DFT results

We ran PBE0-D3(BJ)//ωB97X-D3(BJ) on the gas-phase dissociative ionization e⁻ + NEtMe → NEt + CH3⁺ + 2 e⁻ (parent molecule: ethylmethylaminyl radical) (remark: not checked against measurements) and found that its thermodynamic energy threshold E_thr at 0 K is 13.10 eV. We ran r2SCAN+rVV10 on Cl-covered TiN(100) at a coverage of 8.4 Cl atoms/nm², starting from the clean surface (cell area 0.71 nm²) (remark: from a provisional projection) and found that its avg. ICOHP (Ti–N back bonds, intact), before modification, surface Ti binding 1 added Cl is -3.52 eV and its mean ICOHP of the intact Ti–N back bonds after modification, for surface Ti bonded to 1 added Cl is -3.00 eV. We ran RPBE on a single Cl adatom on clean tetragonal W₂N(001) (β-Mo₂N structure) (remark: the same calculation in r2SCAN+rVV10 missed its lab check on barriers; the surface is metastable, as it has a lower form) and found that its adatom migration barrier for hopping in the most favourable direction is 0.192 eV. We ran HSE06 on a Pt substitutional on Ta in B-tantalum pentoxide (using elemental reference phases for the atomic chemical potentials) (remark: a hybrid suits this metal reservoir poorly; not checked against measurements) and found that its formation energy E_f of the defect with charge -3 for a Fermi level at the top of the valence band is 19.16 eV. When AP-stacked bilayer ZrSe₂ along the sliding path from AbC AcB to AbC BaC (1 GPa out-of-plane compression, bottom-to-top site notation, anions capitalized) is calculated with r2SCAN+rVV10 (remark: not checked against measurements), the monolayer C11^2D is 72.7 N/m and the monolayer C12^2D is 13.8 N/m. When a freestanding 1.28-nm-diameter nanowire oriented along the [001] direction of tungsten disilicide in I4/mmm (wire stoichiometry W₂₅Si₅₀, 75-atom 1D unit cell, axial current, 300 K, resolved by projection on spheres around the atoms) is calculated with r2SCAN, the proportion of the total ballistic conductance G_bal on atoms with reduced coordination is 75.0 %. When the gas-phase oxidative addition Ir(MeCp) + CH3OH → IrH(CH3O)(MeCp) is calculated with PW6B95-D3(BJ)//ωB97X-D3(BJ) (remark: the same calculation in ωB97M-V missed its lab check on transition metals' reaction enthalpies; strong spin-orbit coupling is left out), the molar reaction enthalpy Δ_rH at T = 298 K is -270.2 kJ/mol. We ran TASK on oxygen vacancy near the interface of (0001)-oriented Al₀.₂₅Ga₀.₇₅N with Al₂O₃ (3.2 Å from the N-face Al₀.₂₅Ga₀.₇₅N (0001̄) interface (interface 2) into the amorphous Al₂O₃, bonded to 3 Al) (remark: one site in one model; shallow levels aren't counted; includes a wider rearrangement of the stack; a lower structure may be missing) and found that its most stable defect charge state with the Fermi energy at the valence-band maximum of Al₀.₂₅Ga₀.₇₅N is 2 e and its stable defect charge state at E_F = E_C of Al₀.₂₅Ga₀.₇₅N is 0.00 e. When (cyclopentadienyl)tris(dimethylamido)hafnium adsorbed on a full inhibitor layer of (dimethylamino)trimethylsilane (bound by SiMe3(NMe2) → SiC5H14N* + ½ H2; 2.0 per nm²) on bare W(110) (1.48 nm² cell) is calculated with transition-state theory on r2SCAN+rVV10 (remark: not checked against measurements; with estimated vibrations), the log10 of the first-order rate constant for molecular desorption in s⁻¹ at 150 °C is 12.3. We ran r2SCAN + Boltzmann transport with a constant mean free path on ZrRhSn in P6̄2m (r2SCAN-optimized geometry) (remark: this method missed its lab check; so anisotropic that a polycrystal's value can lie far from the mean) and found that its initial slope dρ_H/dB of the ordinary Hall resistivity for B ∥ a at 295 K (negative if electron-like) is 15.5 ×10⁻¹⁰ m³/C, its weak-field ordinary Hall constant at 295 K for a c-axis field (positive if hole-like) is 35.9 ×10⁻¹⁰ m³/C and its orientationally averaged weak-field ordinary Hall coefficient at 295 K is 22.3 ×10⁻¹⁰ m³/C. When tetragonal HfO₂ (P42/nmc) containing 12.5 at.% Ce (cation basis) aggregated on adjacent cation sites (supercell of Hf₂₈Ce₄O₆₄, σ_ij = 0 for all components) is calculated with LDA (remark: the same calculation in r2SCAN+rVV10 missed its lab check; the tetragonal cell is distorted, and is tetragonal only on average), the ΔE relative to the polar Pca2_1 phase is 38.5 meV per formula unit. We ran CCSD(T)//ωB97X-D3(BJ) on the unimolecular gas-phase decomposition of PCl₂(SH) to PCl₂ + SH (remark: not checked against measurements) and found that its bond strength (BDE, 0 K) is 2.61 eV. We ran r2SCAN+rVV10 on Nd-substituted polar orthorhombic HfO₂ with Nd on 12.5% of cation sites and 3.12% of the O sites vacant to compensate it (stress-free, single Hf₂₈Nd₄O₆₂ special quasirandom structure, collective polarization reversal through the Pbcm intermediate with oxygen crossing the cation planes) (remark: not checked against measurements; the polar phase is strongly distorted; includes an atom's hop to another site) and found that its switching barrier E_b is 186.8 meV per formula unit, its ΔE between final and initial polarization states, E_final − E_initial, with dopants kept on their original sites is 26.2 meV per formula unit and its P_s = ΔP/2 along the c axis is 74.9 μC/cm². When the reaction [C6H6N]* + MoCl5 → Cl* + [C6H6N]MoCl4 at a full inhibitor layer of aniline (bound by aniline + OH* → C6H6N* + H2O; 4.5 per nm²) on amorphous Al2O3 with 7.2 OH per nm² (1.11 nm² cell) is calculated with r2SCAN+rVV10 (remark: not checked against measurements; one patch of a glass that a learned potential made; the slab has a lower form), the reaction energy between isolated reactants and isolated products is -0.49 eV. We ran LDA on rescaled PBEsol geometries on the B step (close-packed, with a triangular microfacet) on the (111) surface of CoSi2 (fluorite structure, unreconstructed, terrace ending in a whole Si-Co-Si layer, one layer high, from the vicinal (331) surface with terraces 7.6 Å wide, lowest-energy edge termination in PBEsol at midway chemical potentials, whose least coordinated atom is Co with 6 neighbours, stoichiometric) (remark: the same calculation in r2SCAN+rVV10 missed its lab check) and found that its step formation energy E_step per unit cell along the step is 675 meV and its step formation energy β per unit length is 180.6 meV/Å. When the gas-phase dissociative electron attachment e⁻ + BuPO3H2 → CH3CH2CH2CH2PO2OH⁻ + H (parent molecule: butylphosphonic acid) is calculated with CCSD(T)//ωB97X-D3(BJ) (remark: not checked against measurements), the thermodynamic energy threshold E_thr at 0 K is 0.78 eV. We ran r2SCAN on r2SCAN+rVV10 geometries on an F atom (bonded to B; one of 3 alike) of intact adsorbed BF3 on dried amorphous SiO₂ surface with strained, exposed Si and a free OH density of 1.4 nm⁻² (surface coverage 0.69 nm⁻²) (remark: one small patch, and a learned potential made the glass; the surface is metastable, as it has a lower form; at best metastable, as a reacted form is lower) and found that its ground-state partial charge on F from Bader analysis is -0.84 e, its QTAIM charge of F in the presence of the core hole, including the hole's charge is -0.01 e, its adsorbate's uptake of Bader electrons in response to core ionisation (overstates the charge transfer) is 0.11 and its difference between the highest and lowest initial-state F 1s shifts of like atoms is 0.20 eV. We ran r2SCAN ΔSCF on r2SCAN+rVV10 geometries on a C atom (in CH3; bonded to 3 H, and to 2 Ru of the surface) of reacted AlMe2(OiPr) (split into C4H10AlO (on Al and Ru) and CH3 (on Ru)) on bare RuAl(110) (coverage 1.00 per nm²) (remark: its lab check passed, but had no case like this; other products may be lower) and found that its Fermi-referenced C 1s XPS binding energy calibrated to a single measured peak is 283.90 eV. When the aqueous cleavage of the Si-N bond of SiCl(OH)2-NHSiH3 (a cluster model of nitride with leftover Cl) by water (3 additional explicit water molecules, pure water, associative mechanism) is calculated with PBE0-D3(BJ)/SMD//B3LYP-D4 (remark: this method missed its lab check), the ΔG of the product complex vs. separated reactants (25 °C) is -24.1 kJ/mol. We ran RPBE//r2SCAN+rVV10 on the reaction Ga(acac)3* → Ga(acac)3(g) at the added Ga atom (originally bonded to 6 F) on GaF₃(011̄2) with a single GaF₃ unit added (cell area 2.01 nm²) (remark: not checked against measurements; a state may be metastable; crowded by its periodic images) and found that its desorption energy of the volatile etch product is -1.25 eV. We ran r2SCAN-D4//ωB97X-D3(BJ) on the gas-phase ion-pair formation e⁻ + MoHCl3 → MoHCl2⁺ + Cl⁻ + e⁻ (remark: not checked against measurements) and found that its thermodynamic energy threshold E_thr at 0 K is 9.13 eV. We ran LDA on polar o-HfO₂ co-doped on the cation sublattice with Gd (3.12%) and Ta (3.12%) (zero stress, single Hf₃₀GdTaO₆₄ SQS, lowest-energy unconstrained switching path found, 32 f.u. reversed) (remark: not checked against measurements) and found that its switching barrier E_b is 57.7 meV per formula unit. When Mg-for-Al substitution at the (112)[11̄0] symmetric tilt grain boundary in the θ phase CuAl₂ (area per solute atom of 0.83 nm²) is calculated with r2SCAN (remark: not checked against measurements; the fracture surfaces are metastable), the solute-induced change in the work of separation per solute atom in the Rice-Wang model, lowest-energy site on either fracture surface (negative = embrittling) is -0.15 eV, the change in ideal work of separation per area, solute in its most stable free-surface site on either side is -0.03 J m⁻² and the solute segregation energy to the free surface of CuAl₂, substitutional bulk reference, most favourable site on either fracture surface (negative favours segregation) is -0.53 eV. We ran RPBE on Si substituting for Co at the coincidence interface of Si-terminated CoSi2(111) with Si-terminated 3C-SiC(111) (interface area per antisite atom 1.10 nm², commensurate at 9:13 surface cells, 13.9° twist, SiC strains 1.5% / 1.5%) (remark: the same calculation in r2SCAN missed its lab check; an idealized interface, with no sites tried inside the SiC) and found that its Rice–Wang ΔW per antisite atom segregated to the CoSi₂ fracture surface (negative if embrittling) is -1.28 eV. We ran r2SCAN on an O atom (neighbours Ga at 1.84 Å (which has 4 O), In at 2.08 Å (5 O), In at 2.13 Å (5 O)) in low-density a-InGaZnO₄ (ρ = 4.75 g/cm³) (defect-free, melt-quenched sample 4) (remark: not checked against measurements; a learned potential made the glass) and found that its initial-state O 1s core-level shift (CLS) from the mean O binding energy in the defect-free film is -0.12 eV. When the etch step (*C)3SiH + HF(g) + HF(g) → (*C)3SiF + HF(g) + H2(g) (HF replacing H, with a second HF as the proton's relay) on 4H-SiC(0001) with a monolayer of H (one on each outermost Si atom) (in-plane cell area of 0.98 nm²) is calculated with r2SCAN+rVV10 (remark: on the hexagonally stacked one of this polytype's two terraces), the TS imaginary frequency (lower bound) is 842 cm⁻¹. When AlB2-type TaB2 in P6/mmm ((11-20) top surface, current in that plane and perpendicular to [0001], single crystal with fully diffuse surfaces) is calculated with r2SCAN + a Boltzmann size-effect model (remark: not checked against measurements; its bulk resistivity comes from a calculation that missed its lab check), the resistivity of a 5 nm wide square wire at 295 K is 24.1 μΩ-cm, the resistivity of a 10 nm wide square wire at 295 K is 17.7 μΩ-cm and the resistivity of a 20 nm wide square wire at 295 K is 14.5 μΩ-cm. We ran HSE06-D3(BJ)//r2SCAN+rVV10 on the reaction GeH4(g) → GeH3* + H* (dissociative adsorption; GeH3 goes to the Ge atom and H to the Si atom) at the two atoms of one dimer (bare Ge and bare Si) on clean Ge(001)-2x1 (surface supercell of 2.56 nm²) (remark: r2SCAN+rVV10 missed its lab check on barriers) and found that its E_a from the adsorbed state is 0.53 eV, its ΔE_TS with reactants at infinite separation as reference is -0.02 eV, its reverse barrier is 2.00 eV and its energetic span of the reaction path (largest rise from any state to a later one) is 0.53 eV. When zinc- and hafnium-codoped wurtzite Al₀.₆₇Sc₀.₃₃N, with 4.17% and 4.17% of cation sites occupied, respectively (0 GPa, Al₂₈Sc₁₆Hf₂Zn₂N₄₈ quasirandom supercell, single configuration) is calculated with r2SCAN+rVV10, the volumetric mass density is 3.884 g/cm³, the effective polar phonon frequency for E ⊥ c is 600 cm⁻¹ and the effective frequency of polar phonons polarized along c is 471 cm⁻¹. When the gas-phase reaction MoCl5 + Si(OCH3)(OSiH3)3 → Mo(OSi(OSiH3)3)Cl4 + CH3Cl (second reactant: a molecular model of a methoxy group; surface modeled: silica) is calculated with transition-state theory with Eckart tunneling on PBE0-D3(BJ)//ωB97X-D3(BJ) (remark: not checked against measurements), the log10 of the high-pressure-limit rate constant (cm³ molecule⁻¹ s⁻¹) at 100 °C is -39.2, the log10 of the high-pressure-limit rate constant (cm³ molecule⁻¹ s⁻¹) at 200 °C is -34.5, the log10 of the high-pressure-limit rate constant (cm³ molecule⁻¹ s⁻¹) at 300 °C is -31.4 and the log10 of the high-pressure-limit rate constant (cm³ molecule⁻¹ s⁻¹) at 400 °C is -29.1. We ran ωB97X-D3(BJ) on gaseous OsH4 (name: osmium tetrahydride) and found that its Hirshfeld charge q(Os) is 0.21 e and its net charge on each H atom from Hirshfeld population analysis is -0.05 e. We ran r2SCAN-D4//PBE0-D3(BJ) on the gas-phase reaction SiH2I2 + H2O → SiH2I(OH) + HI (remark: not checked against measurements; the barrier from the reactants' complex may be much higher) and found that its single-step enthalpy barrier at 298 K from separated reactants is 33.7 kJ/mol.